- pristine (-111) facet of m-ZrO2, Ta atom (bonded to 5 Cl, and to O of the surface) of intact adsorbed TaCl5, adsorbed at a surface density of 0.75 × 10¹⁴ per cm²: r2SCAN+rVV10 length of the shortest tantalum–chlorine bond 2.31 angstrom, max. Ta-Cl bond distance 2.48 angstrom, distance from adsorbate Ta to the bonded surface O atom 1.88 angstrom, vertical distance above the highest heavy atom of the adsorbate-free surface 1.9 angstrom